DFT results

compound; symmetry; system; method; remark; ΔE_sub [eV]
tetragonal cadmium diarsenide (CdAs₂); I4₁22, #98; substitutional lithium on the arsenic site, sublattice concentration 1/16; mBEEF; doubtful: it includes the strain energy of another functional's geometry; 1.06